Simulation summary

[r²SCAN] W7Mn2Pt3 (P4/mmm): net magnetic moment = 0.00 μB per atom
[r²SCAN] NiPt (P63/mmc): density = 15.88 g/cm³, energy above competing phases = 103 meV/atom, cohesive energy = 5.20 eV/atom, states at Fermi level = 1.62 per eV per atom